| Crystal | Symmetry | System | Functional | Remark | Result |
|---|---|---|---|---|---|
| SrMg2Cl6 | P-31m | - | r²SCAN | - | magnetic moment 0.0 μ_B/atom |
| CuAg5In2 | P4/mmm | - | r²SCAN | - | E_f 0.0 eV/atom |
| Pm2Mo3O12 | C2/c | - | HSE06 | 4f moments left out | magnetic moment 0.0 μ_B/atom |
| Mg3Ni7B2C | Cm | spin polarization neglected | r²SCAN | - | E_f -0.2 eV/atom |
| Tm3Ni6Zn2 | Im-3m | interstitial carbon atom (C_i) | r²SCAN | 4f moments left out | C binding energy (one added atom) 0.83 eV; excess volume of the cell with one added C atom over the pristine cell -4.3 Å3; total magnetic moment of the cell with one extra C atom relative to the pristine cell 0.00 μB |
| BaMgSiO4 | P213 | - | r²SCAN | - | cell volume per atom 16 Å³/atom |
| Ba2Sr2ZrW3O6N6 | C2 | - | HSE06 | - | calculated energy gap 1.6 eV |
| NaMo3Se3 | P63/m | - | HSE06 | - | calculated minimum vertical gap between the valence and conduction bands 0.42 eV; calculated band gap with SOC 0.35 eV |
| Na3AlO3 | P-1 | - | r²SCAN | - | cell volume per atom 13 Å³/atom |
| Y4As3Se | Pm-3m | - | r²SCAN | - | E_f -1.9 eV/atom |
| Y8AuSc7O16(O2)8 | Cm | - | r²SCAN | - | magnetic moment 0.0 μ_B/atom |
| Sc3In3Se4S2 | P-3m1 | - | r2SCAN+rVV10 | - | crystal density 4.94 g/cm3; formation energy with respect to competing phases 57 meV atom⁻¹; crystal binding energy relative to isolated atoms 4.54 eV/atom |
| V2Ni4Cu3 | C2/m | - | r²SCAN | - | calculated energy gap 0.0 eV |
| CsBiTe2 | P-3m1 | - | r2SCAN+rVV10 | - | E_f -0.7 eV/atom |
| Os2SbP7 | P1 | - | DD-r2SCANH with spin-orbit coupling | - | calculated energy gap 0.7 eV |
| Ag3VS4 | P-43m | elements: metals | r2SCAN+rVV10 | - | minimum anti-site pair energy 2.39 eV |
| LiCuP2N4 | P2221 | - | r²SCAN | - | magnetic moment 0.0 μ_B/atom |
| KCaAs | P4/nmm | - | r²SCAN | - | average surface energy γ_avg of the Wulff particle 0.37 J/m²; largest {hkl} Wulff area fraction 67 %; flatness of the equilibrium crystal habit 2.01; particle elongation (Gibbs–Wulff construction) 1; Wadell sphericity of the Wulff polyhedron 0.83; energy of formation for a particle 5 nanometres in size -0.929 eV/atom |
| La2AuSb4 | P-4m2 | - | r²SCAN | - | E_f -0.9 eV/atom |
| Sc2Hf2GeSi2Se | Cmcm | - | r²SCAN | - | crystal density 7.46 g/cm3; formation energy with respect to competing phases 55 meV atom⁻¹; crystal binding energy relative to isolated atoms 5.65 eV/atom; D(E_F) 0.43 per eV per atom |
| CsIr2Al9 | P6/mmm | - | r²SCAN | - | modulus of rigidity 48 GPa; elastic modulus (E) 121 GPa |
| Y4Hf5N10 | C2/m | - | r²SCAN | - | E_f -1.9 eV/atom |
| Cu2Al2Te3S | C2 | - | r2SCAN+rVV10 | - | calculated energy gap 1.4 eV |
| GaI3 | Cmc21 | - | r²SCAN | - | magnetic moment 0.0 μ_B/atom |